Simulation summary

At the r2SCAN level, interstitial Ar (Ar_i) diffusion in tungsten mononitride (Pm-3m, no. 221) (host N pushed off its site and replaced by Ar in the relaxed initial state) (remark: not checked against measurements; the lowest interstitial has a host atom off its site, which may take a high barrier to reach; in the undisturbed crystal it would dissolve less, bind to vacancies much more strongly and perhaps move faster; the small cell strains the interstitial, raising its energy; a lower path may have been missed; reaching this path from the most stable site may cost more) shows an activation barrier for 3D migration neglecting zero-point vibrational energy of 3.89 eV and a zero-point-corrected energy barrier to three-dimensional migration of 3.89 eV.
According to r²SCAN+rVV10 on rescaled r²SCAN geometries, interstitial P (P_i) diffusion in rhodium silicide (Pnma, no. 62) (host Si pushed off its site and replaced by P in the relaxed initial state) (remark: not checked against measurements; the lowest interstitial has a host atom off its site, which may take a high barrier to reach; in the undisturbed crystal it would dissolve less, bind to vacancies more strongly and perhaps move faster; one hop wasn't confirmed by a DFT saddle, so a barrier may be higher; reaching this path from the most stable site may cost more) has an activation barrier for 3D migration neglecting zero-point vibrational energy of 1.38 eV and an E_m for 3D diffusion (incl. r2SCAN ZPE) of 1.37 eV.
At the r2SCAN level, interstitial S (S_i) diffusion in zirconium mononitride (Fm-3m, no. 225) (host N pushed off its site and replaced by S in the relaxed initial state) (remark: not checked against measurements; the lowest interstitial has a host atom off its site, which may take a high barrier to reach; in the undisturbed crystal it would dissolve less, bind to vacancies much more strongly and perhaps move faster; the small cell strains the interstitial, raising its energy; the small cell strains the saddle, raising its energy; a lower path may have been missed) shows an activation barrier for 3D migration neglecting zero-point vibrational energy of 3.42 eV and a zero-point-corrected energy barrier to three-dimensional migration of 3.40 eV.
According to r²SCAN+rVV10 on rescaled r²SCAN geometries, interstitial N (N_i) diffusion in elemental silver (Fm-3m, no. 225) (remark: the same calculation in r2SCAN missed its lab check on diffusivities) has an activation barrier for 3D migration neglecting zero-point vibrational energy of 0.67 eV and an E_m for 3D diffusion (incl. r2SCAN ZPE) of 0.66 eV.
At the RPBE on rescaled r²SCAN geometries level, interstitial P (P_i) diffusion in titanium mononitride (Fm-3m, no. 225) (host N pushed off its site and replaced by P in the relaxed initial state) (remark: not checked against measurements; the small cell strains the interstitial, raising its energy; the small cell strains the saddle, raising its energy; a lower path may have been missed) shows an activation barrier for 3D migration neglecting zero-point vibrational energy of 1.67 eV and an E_m for 3D diffusion (incl. r2SCAN ZPE) of 1.64 eV.